compound & space group & observed & method & formation energy [eV per atom] \\
\hline
Gd$_5$Si$_3$ & No. 193 & - & DFT-LDA & -0.68 \\
B1 silver monochloride & - & formation enthalpy = -127 kJ/mol (cubic, 293 K) & r2SCAN-L & -0.63 \\
zinc hexathiohypodiphosphate & No. 12 & - & rev-vdW-DF2 & -0.45 \\
LuFe$_2$O$_4$ & No. 166 & - & r2SCAN+D4 & -2.41 \\